DFT results

compound; space group; functional; volume [Å³ per atom]
Si2(CN2)N2; Aea2; r2SCAN; 13